{"compound": "TiAl", "space_group": "P-6m2", "system": "neutral Al vacancy, 36-atom cell", "method": "revTPSS", "density of states within about 0.4 eV of the Fermi level [states/eV per atom]": 1.079}